Within OFR2, Ga₄HfSb₄Ta₃ (I4mm) is found to have an average volume per atom of 19 Å³ per atom.
Within r2SCAN, Mg2LaCdP3 (P63/mmc) (on the lattice of Mg2LaZnP3) is found to have a calculated band gap E_g of 0.2 eV.
Within r2SCAN+SOC, AlFeHfRu (F4̄3m) is found to have an average DOS within approximately ±0.2 eV of the Fermi level of 0.939 states/eV per atom, a largest local magnetic moment (spin contribution) of 1.178 μB and a largest single-atom μ_orb (magnitude) of 0.068 μB.
GeNi₃ (P6₃/mmc) (uniaxial strain ∥ [11̄00]: -1.2%) was studied in PET-OMat-S (machine-learned potential) (remark: without LO-TO splitting), where its highest Γ-point phonon frequency equals 294 cm⁻¹.